Simulation summary

Q: What does r²SCAN+rVV10 give for a gain peak (mostly the symmetric C-H stretch of CH3 bonded to Si) in the infrared difference spectrum (after less before, reacting groups only, field normal to the surface, 20 cm-1 line width) of the step SiH3CH3(g) → SiH3* + CH3* (at the two atoms of one dimer (bare Si and bare Ge)) on (2×1) Si(001) with H termination everywhere else (2.4 nm² cell) (remark: not checked against measurements; the product may have lower forms)?
A: The IR intensity gain per cell, expressed as a single line of equal peak height is 2.1 km/mol.

Q: What does HISS + one-dimensional multiphonon theory with HSE06 coupling give for a substitutional Ba impurity at the Zr site in monoclinic zirconia (#14) (net spin 1 μB at charge +1 and 0 μB at charge 0) (remark: the same atoms are lower as another defect; the host also self-traps holes; near or past the s-wave limit, so it only shows fast capture; such values missed their lab check badly, and real capture can be far faster)?
A: The σp(T = 300 K) for direct multiphonon capture of a hole at a defect of charge 0 is 5.3e-14 cm².

Q: What does r2SCAN give for a P substitutional complexed with a C substitutional in diamond-cubic germanium (#227) (net spin 0 μB at charge +1 and 1 μB at charge 0) (remark: a lower electronic state was found; the pair isn't bound at some charges; one vibration describes it poorly; such barriers missed their lab check, and real ones can be far lower)?
A: The height of the crossing point above the initial-state minimum in the configuration coordinate diagram, hole capture at q = 0 is 0.20 eV.

Task: estimate the HSE06 on r²SCAN geometries result for fluorine-doped rutile GeO₂ (P42/mnm), 2.08% O-site substitution, 1.5×10²¹ cm⁻³ (periodic array of neutral dopants, at the undoped r2SCAN lattice, no spin-orbit coupling) (remark: this method missed its lab check).
Answer: EF − EV 4.846 eV, absorption-edge blueshift 1.366 eV, optical (conductivity) effective mass of electrons 0.462 m_0 and ħω_p 2.11 eV

Q: What does ωB97M-V/SMD//B3LYP-D4 with 12 explicit outer waters give for [VF₂(OH)₂(H₂O)₂]− in water (octahedral, triplet)?
A: The combined IAO charge of all outer-sphere H2O molecules is -0.30 e.

Task: estimate the LDA result for perovskite SrZrO3 with 1 Sr for Zr and 1 O vacancy in 8 formula units (lowest arrangement found, stress-free, space group P1, pseudocubic axes a ≤ b ≤ c) (remark: not checked against measurements).
Answer: a 4.059 Å, cell parameter along the b axis 4.085 Å, cell length c 4.115 Å, volume per formula unit 68.23 Å^3, average cation–anion–cation bond angle between linked octahedra 152.6 ° and maximum absolute deviation of the lattice angles α, β, γ from 90° 0.8 °

Q: What does r2SCAN give for an O atom (bonded to 2 In and 2 Ga; 3.62 Å from the defect) at interstitial H (charge -1; as a hydroxyl; nearest metals Ga at 2.4 Å, Ga at 2.4 Å, Ga at 2.5 Å, Ga at 2.7 Å and In at 2.9 Å) in indium gallium oxide (amorphous, 1 In per 2 Ga) (remark: not checked against measurements; a learned potential made the glass; metals trap two of the electrons, and in HSE06 such forms are almost never as stable as charge +1; includes a lasting rearrangement of the glass; without the cell's charged background, about 0.2 eV higher per unit of positive charge; with the core hole its sign may differ)?
A: The initial-state O 1s core-level binding energy shift relative to the O average in the defect-free film is 0.23 eV and the defect-induced initial-state shift in the O 1s binding energy of the same atom is 0.10 eV.

Q: What does ωB97M-V//ωB97X-D3(BJ) give for the gas-phase dissociative ionization e⁻ + PMe2(NEtMe) → PMe(NEtMe)⁺ + CH3 + 2 e⁻ (remark: not checked against measurements)?
A: The thermochemical onset at 0 K is 9.04 eV.

Q: What does r2SCAN give for Ge on Y's site next to Ge on Y's site in cubic Y2O3 (Ia-3) (charge 0, on the Y site with 6 O at 2.25 to 2.33 Å and the Y site with 6 O at 2.28 Å)?
A: The O Bader charge (one atom, 3.5 Å from the defect center) is -1.43 e, the O Bader charge (one atom, 3.6 Å from the defect center) is -1.41 e, the O Bader charge (one atom, 3.8 Å from the defect center) is -1.42 e, the O Bader charge (one atom, 4.4 Å from the defect center) is -1.42 e, the Y Bader charge (one atom, 4.7 Å from the defect center) is 2.20 e and the Y Bader charge (one atom, 4.9 Å from the defect center) is 2.20 e.

Q: What does r2SCAN give for an O atom (bonded to 2 Ga and 1 Zn; 3.84 Å from the defect) (the higher in coupling of 2 such) at interstitial H (charge +1; as a hydroxyl; nearest metals Ga at 2.4 Å, Ga at 2.5 Å, Ga at 2.9 Å, Ga at 3.0 Å and Ga at 3.0 Å) in amorphous Ga-Zn oxide (Ga:Zn = 5:1) (remark: such values missed their lab check; a learned potential made the glass)?
A: The nuclear quadrupole coupling constant C_Q of ¹⁷O is 5.65 MHz and the electric-field-gradient (EFG) asymmetry η is 0.40.

Task: estimate the DD-PBE0 on HSE06 geometries result for a substitutional Ti impurity at the Mg site complexed with a substitutional Na impurity at the Mg site in periclase (magnesium oxide) (charge 0, spin 1/2, about Cs symmetry, nucleus: O with 4 Mg at 2.02 to 2.15 Å, 1 Ti at 2.05 Å and 1 Na at 2.23 Å, 2.05 Å from the atom with the most spin).
Answer: ¹⁷O isotropic hyperfine coupling constant 1.11 MHz, A_dip(¹⁷O) (A∥ = A_iso + 2A_dip) -3.98 MHz, ¹⁷O quadrupole coupling constant -1.19 MHz and net unpaired spin inside the atomic Voronoi polyhedron 0.024 electrons

Q: What does PBE0-D3(BJ)/SMD//B3LYP-D4 with no outer waters give for the aqueous conversion of [Sc(H3SiO4)(OH)(H2O)4]⁺ (octahedral, singlet, ligand bound by 1 O, protonated at O ×3) to [Sc(H3SiO4)(OH)(H2O)6]⁺ (dodecahedral, singlet, ligand bound by 1 O, protonated at O ×3) (balanced by liquid water; ligand, in any protonation state: silicate) (remark: not checked against measurements; a structure keeps a stray imaginary mode)?
A: The standard Gibbs energy change (ΔG°, 25 °C) is 50.2 kJ mol⁻¹.

Task: estimate the r2SCAN result for an O atom (bonded to 2 Ga and 1 Zn; to 2 Ga and 2 Zn without the defect; 3.47 Å from the defect) at interstitial H (charge +1; as a hydroxyl; nearest metals Ga at 2.4 Å, Zn at 2.6 Å, Zn at 2.9 Å, Ga at 3.2 Å and Zn at 3.2 Å) in gallium zinc oxide (amorphous, 1 Ga per 1 Zn) (remark: such values missed their lab check; a learned potential made the glass; includes a lasting rearrangement of the glass).
Answer: nuclear quadrupole coupling constant C_Q of ¹⁷O 4.80 MHz and electric-field-gradient (EFG) asymmetry η 0.78

Task: estimate the r2SCAN result for a substitutional Si impurity at the Al site complexed with a substitutional Mg impurity at the Al site in sapphire (alumina) (charge 0, atom: Mg with 6 O at 1.93 to 2.11 Å, part of the defect).
Answer: Mg Bader charge q (ground state) 1.66 e

Task: estimate the rev-vdW-DF2 result for SiH₃N(CH₃)₂ on the Ni/Si-terminated (111) surface of NiSi at an initial PF₃ coverage of 2.6 nm⁻² (1.16 nm² cell) (remark: the layer rearranges into a higher form than its reference, and a lower one may exist; an adsorbed state may be short-lived).
Answer: nearest surface Si distance from adsorbate N 1.95 Å, nearest surface Ni distance from adsorbate Si 2.28 Å, minimum Si(ads)-Si(surf) bond distance 2.80 Å, nearest surface Ni distance from adsorbate H 1.54 Å, C–N bond length in the adsorbate 1.49 Å and N–Si bond length in the adsorbate 1.88 Å

Task: estimate the HSE06-D3(BJ)//r²SCAN+rVV10 result for the reaction Ga(CH3)3(g) + NH2* → NH(Ga(CH3)2)* + CH4(g) (exchange with a surface group; the two bonds swap partners) at a surface In atom on H-passivated InN(0001), except at the reaction site (H on three top atoms in four, a neighbouring In bears H, 1.30 nm² cell) (remark: not checked against measurements; other bonds change too; the surface rearranged as it relaxed).
Answer: net reaction energy including product desorption, from separated reactants to separated products -0.84 eV, pre-desorption reaction energy, from separated reactants to adsorbed products -0.99 eV and product desorption energy 0.15 eV